Computed values

TiNb2B4 (space group Immm)
functional: r²SCAN
absorption cross section per unit volume of a small sphere in water from 400 to 700 nm: 12 μm²/μm³
absorption cross section per unit volume of a small sphere in water from 700 to 1350 nm: 5.0 μm²/μm³

zeta-Cu10Sb3
functional: r²SCAN
occupation n_3d per Cu atom: 9.8
mean energy of the filled copper 3d states measured from the Fermi level: -3.41 eV
occupation n_5s per Sb atom: 1.7
mean energy of the filled antimony 5s states measured from the Fermi level: -10.27 eV
occupation n_5p per Sb atom: 4.0
mean energy of the filled antimony 5p states measured from the Fermi level: -4.48 eV